DFT results

amorphous InGaZnO4 (cooled at 3 K/ps), O atom (bonded to 3 In and 1 Ga at 1.83 to 2.34 Å), defect-free, quenched sample 3 | LAK on r2SCAN geometries (remark: such values missed their lab check; a learned potential made the glass) | ¹⁷O quadrupole coupling constant (C_Q) -2.45 MHz